crystal  symmetry  system  method  upper cut-off frequency enclosing 50% of the integrated spectral thermal conductivity κ(ω) [cm^-1]  upper cut-off frequency enclosing 90% of the integrated spectral thermal conductivity κ(ω) [cm^-1]
ordered Hg₀.₅Zn₀.₅S  Pmc2₁  300 K  r2SCAN  46  130